DFT results

* CF₃ adsorbed on H-terminated Si(111), with one H on each top Si atom, coverage 0.87 per nm², reacted: CHF3 (with H from the surface, unbound): RPBE-D3//r2SCAN+rVV10 (remark: not checked against measurements; other products may be lower) reactive adsorption energy from the gas (negative if exothermic) -1.37 eV
* baddeleyite-type HfO₂, Nb_Hf-S_O pair, charge -1, spin 1, on the O site with 3 Hf at a mean 2.08 Å, about C1 symmetry, nucleus: O with 3 Hf at 2.12 to 2.23 Å and 1 Nb at 2.24 Å, 2.24 Å from the atom with the most spin: HSE06 hybrid DFT isotropic ¹⁷O hyperfine coupling a 1.38 MHz, axial ¹⁷O hyperfine coupling b (A∥ = a + 2b) 1.62 MHz, quadrupole coupling eQVzz/h of ¹⁷O -1.48 MHz, field-gradient asymmetry η 0.17, net spin on the atom (in its Voronoi cell) 0.056 electrons, net p spin on the atom (in its PAW sphere) 0.010 electrons
* amorphous multicomponent oxide with In, Ga and Zn cations in a mole ratio of 5:1:3, O atom (bonded to 2 In and 1 Ga; 3.95 Å from the defect) at an O vacancy with one H 2.5 Å away (charge -1; as H on metal; the missing O was bonded to 3 In and 1 Zn; the metals nearest to the vacant site are In at 1.6 Å, In at 1.8 Å, Zn at 2.7 Å, In at 2.7 Å and In at 3.3 Å): r2SCAN meta-GGA (remark: not checked against measurements; a learned potential made the glass; metals trap two of the electrons, and in HSE06 such forms are almost never as stable as charge +1; without the cell's charged background, about 0.2 eV higher per unit of positive charge; with the core hole its sign may differ) initial-state O 1s binding-energy shift (relative to its element's mean in the defect-free film) 0.11 eV, initial-state O 1s binding-energy shift (relative to the same atom without the defect) -0.11 eV
* gallium zinc oxide (amorphous, 1 Ga per 1 Zn), O atom (bonded to 1 Ga and 3 Zn; 3.28 Å from the defect) at an O vacancy holding one H (charge +1; as H on metal; the missing O was bonded to 1 Ga and 2 Zn; nearest metals Zn at 1.7 Å, Zn at 2.0 Å, Ga at 2.9 Å, Ga at 3.0 Å and Ga at 3.4 Å): LAK on r2SCAN geometries (remark: such values missed their lab check; a learned potential made the glass) quadrupole coupling C_Q of ¹⁷O -3.12 MHz
* reaction Rh(EtCp)(CO)2* + O* → Rh(CO)2* + cyclo[C(CH2CH3)(O)CHCHCHCH]* on Rh(111) precovered with 7.6 O per nm², 1.57 nm² cell: harmonic transition-state theory on optB88-vdW//rev-vdW-DF2 (remark: the same calculation in rev-vdW-DF2 missed its lab check on clean surfaces' barriers; the layer rearranges into a higher form than its reference, and a lower one may exist; the layer has a lower arrangement that the search missed; the barrier may be too high, as the path starts above the reactants' lowest state; the search may have missed a lower arrangement of the layer; the path may rise further; the barrier may be too low, as DFT didn't follow the whole path; a lower path may have been missed; only an estimate, as no saddle converged; may be too fast, as any rise to the separated fragments isn't counted) log10 of the forward rate constant in s⁻¹ (200 °C, per site at unit coverages) -18.7, log10 of the forward rate constant in s⁻¹ (300 °C, per site at unit coverages) -13.3, log10 of the forward rate constant in s⁻¹ (400 °C, per site at unit coverages) -9.5
* *CH₂CHCHO + *O → *CH₂CHCO + *OH on Ni(111): harmonic transition-state theory on RPBE//rev-vdW-DF2 log10 of the forward rate constant in s⁻¹ (200 °C, per site at unit coverages) -0.2, log10 of the forward rate constant in s⁻¹ (300 °C, per site at unit coverages) 2.1, log10 of the forward rate constant in s⁻¹ (400 °C, per site at unit coverages) 3.8, log10 of the backward rate constant in s⁻¹ (300 °C, per site at unit coverages) 3.3
* wurtzite ZnO (P63mc), Mo on Zn's site, charge +2, spin 1, about C3v symmetry, nucleus: Mo with 5 O at 1.91 to 2.19 Å, part of the defect and with the most spin: HSE06 hybrid DFT net spin on the atom (in its Voronoi cell) 1.624 electrons, net s spin on the atom (in its PAW sphere) 0.006 electrons, net p spin on the atom (in its PAW sphere) -0.004 electrons, net d spin on the atom (in its PAW sphere) 1.481 electrons, net f spin on the atom (in its PAW sphere) 0.002 electrons
* reaction Ru(EtCp)(dmpd)* → Ru(CH3C(CH2)CHC(CH2)CH2)(EtCp)* + H* on Ru(10-15) precovered with 11.8 H per nm², 1.69 nm² cell, dmpd: 2,4-dimethylpentadienyl: harmonic transition-state theory on RPBE//rev-vdW-DF2 (remark: may be too fast, as any rise to the separated fragments isn't counted; the reactant is unbound in this method, so this means little) log10 of the forward rate constant in s⁻¹ (200 °C) 4.8, log10 of the forward rate constant in s⁻¹ (300 °C) 6.2, log10 of the forward rate constant in s⁻¹ (400 °C) 7.2
* tetragonal BaTiO3 (P4mm), Ta on Ba's site, with the pure elements as reservoirs: HSE06 hybrid DFT (remark: the perfect host is probably unstable at 0 K; a hybrid suits this metal reservoir poorly; not checked against measurements) formation energy with Fermi level in mid gap -0.27 eV
* the reactant complex of the gas-phase protolysis MoCl2F2 + HF → MoClF3 + HCl, triplet: r2SCAN-D4//ωB97X-D3(BJ) (remark: not checked against measurements) enthalpy at 298 K relative to the separated reactants -41.1 kJ/mol
* reaction AlH(CH3)2* → AlH(CH3)* + CH3* on Al-terminated RuAl(100) precovered with 3.1 (Cp) per nm², 1.61 nm² cell: harmonic transition-state theory on r2SCAN+rVV10//rev-vdW-DF2 (remark: the same calculation in rev-vdW-DF2 missed its lab check on clean surfaces' barriers; no saddle, and the path may rise further) log10 of the backward rate constant in s⁻¹ (300 °C, per site at unit coverages) 6.7
* Ga vacancy near the interface of coherently strained Al₀.₂₅Ga₀.₇₅N on GaN(0001), 4.2 Å into the GaN from interface 2, the N face, (000-1), of GaN against Al0.25Ga0.75N, at a site bonded to 4 N: HISS (remark: one site in one model; the defect moves or rebonds away from this site; includes a wider rearrangement of the stack; the same calculation in HSE06 missed its lab check) effective correlation energy U (charge +3) 1.17 eV
* indium zinc oxide (amorphous, 2 In per 1 Zn), Zn atom (neighbours O at 1.92, 1.93 and 1.94 Å; nearest metal In at 2.83 Å; 2.1 Å from the defect) at an O vacancy (charge +2; the missing O was bonded to 2 In and 2 Zn; nearest metals Zn at 2.1 Å, In at 2.4 Å, Zn at 2.5 Å, In at 2.7 Å and In at 3.2 Å): HSE06 on r2SCAN geometries (remark: such values missed their lab check; a learned potential made the glass) quadrupole coupling C_Q of ⁶⁷Zn 46.9 MHz, field-gradient asymmetry η 0.26
* w-AlN, Mg_Al-Y_Al pair, charge +1, spin 1, about C1 symmetry, nucleus: Mg with 4 N at 1.96 to 2.11 Å, part of the defect, 2.1 Å from the atom with the most spin: HSE06 hybrid DFT quadrupole coupling eQVzz/h of ²⁵Mg -16.6 MHz, field-gradient asymmetry η 0.62, net spin on the atom (in its Voronoi cell) 0.034 electrons, net s spin on the atom (in its PAW sphere) -0.003 electrons, net p spin on the atom (in its PAW sphere) 0.011 electrons, net d spin on the atom (in its PAW sphere) 0.007 electrons
* substitutional P on the C site with added H near the SiO₂/4H-SiC{0001} interface, 3.8 Å into the 4H-SiC from interface 1, the Si face, (0001), of 4H-SiC against SiO2: r2SCAN meta-GGA (remark: one site in one model; shallow levels aren't counted; the passivant doesn't stay bonded at the defect) stable charge with the Fermi level at the VBM of 4H-SiC 2 e, stable charge with the Fermi level at the CBM of 4H-SiC 0.00 e
* the gas-phase dissociation Y(OAc)3 → Y(OAc)2 + OAc: r2SCAN-D4//ωB97X-D3(BJ) (remark: not checked against measurements) bond dissociation energy at 0 K 5.71 eV
* gas-phase dissociation ScEt2(OH) → ScEt2 + OH: r2SCAN-D4//ωB97X-D3(BJ) (remark: not checked against measurements) bond dissociation energy at 0 K 5.61 eV
* amorphous InGaZnO₄ generated with a cooling rate of 3 K/ps, O atom (bonded to 1 In, 1 Ga and 1 Zn; 3.24 Å from the defect) at an O vacancy holding one H (charge +1; as H on metal; the missing O was bonded to 1 In, 1 Ga and 1 Zn; nearest metals Ga at 1.9 Å, Zn at 1.9 Å, In at 2.2 Å, Ga at 3.5 Å and Ga at 3.5 Å): HSE06 on r2SCAN geometries (remark: such values missed their lab check; a learned potential made the glass) quadrupole coupling C_Q of ¹⁷O 3.79 MHz
* AlH₃I* → AlH₃* + I* on θ-CuAl₂(101) (Al/Cu-terminated): harmonic transition-state theory on rev-vdW-DF2 (remark: this method missed its lab check on barriers) log10 of the forward rate constant in s⁻¹ (200 °C) 10.4, log10 of the forward rate constant in s⁻¹ (300 °C) 10.7, log10 of the forward rate constant in s⁻¹ (400 °C) 11.0, log10 of the backward rate constant in s⁻¹ (300 °C, per site at unit coverages) 8.4
* Au adatom at a close-packed Ir(100) step: transition-state theory on PBEsol with r2SCAN+rVV10's prefactor (remark: the same calculation in r2SCAN+rVV10 missed its lab check on barriers) rate per path of hopping along the step's foot (25 °C) 53000 s⁻¹, rate per path of hopping along the step's foot (100 °C) 1.9e+06 s⁻¹, rate per path of hopping along the step's foot (250 °C) 1.1e+08 s⁻¹, rate per path of hopping along the step's foot (400 °C) 1.1e+09 s⁻¹
* amorphous Al₂O₃ with 7.2 OH groups/nm², N atom (in NH; bonded to H, and to O of the surface; accepting an H bond from O) of reacted atomic N (turned into NH (with H from the slab, on O)), coverage 0.90 per nm²: r2SCAN on r2SCAN+rVV10 geometries (remark: one small patch, and a learned potential made the glass; the surface is metastable, as it has a lower form; other products may be lower; less sure, as electrons probably drifted into a level that the hole pulls down) Bader charge of N (with the core hole, counting its charge) -0.49 e, local spin moment of N (with the core hole) 0.25 μB, adsorbate's gain of Bader electrons with the core hole (which overstates the charge transfer) 0.83
* W(CO)₆/In₀.₅Ga₀.₅As(110), clean surface, coverage 0.69 per nm², intact: HSE06-D3//r2SCAN+rVV10 (remark: the same calculation in r2SCAN+rVV10 missed its lab check; the alloy is an ordered stand-in) adsorption energy (negative if bound) -0.77 eV
* free-standing Hf₀.₅Zr₀.₅O₂ slab (parent phase: polar orthorhombic Pca21, orientation: (111), cation layers: 6), polar axis c, Hf and Zr in alternate planes, with 1 × (OH⁻ added on the positive face and H⁺ added on the negative face), doped with 1 Ti for Hf per 45 Å² cell, dopants in the middle layers: r2SCAN+rVV10 (remark: not checked against measurements; sensitive to the arrangement of H; the k-mesh can miss a band edge) ionisation energy (polarization's positive face) 6.58 eV, ionisation energy (polarization's negative face) 6.00 eV, electron affinity (polarization's positive face) 3.58 eV, electron affinity (polarization's negative face) 3.00 eV, calculated band gap (counting any surface states) 3.00 eV
* (Ca, Ti) co-doped layered hexagonal AlN with 8.33% Ca and 8.33% Ti on the cation sites, layers held flat, clamped to the wurtzite phase's (0001) plane at 0% biaxial strain, one quasi-random Al40Ca4Ti4N48 cell: DFT-LDA (remark: not checked against measurements) lattice constant a 3.162 Å, lattice constant c 4.410 Å